DFT results

Hf2NbSn (P4/mmm) | RPA@r2SCAN | formation energy -0.28 eV per atom